Computed values

hydrogenated amorphous carbon (a-C:H, 36 at.% H, C96H54 cell), reaction C=C + HF → C(F)-CH of one molecule with one C=C bond, at one 1.34 Å bond picked for a low transition state, with the attacked C bonded to 3 C, and the double bond's other C to 1 H and 2 C at angles of 116° and 128° to the bond, with the molecule beside it, before it reacts by r2SCAN+rVV10 (remark: the glass is a bond-switching model) => distance from the attacked C to the double bond's other C 1.35 Å, separation between the C under attack and the incoming molecule's F 2.81 angstrom, distance d(F–H) between the molecule's F and the H being transferred 0.97 angstrom, distance from the double bond's other C to the transferred H 1.86 Å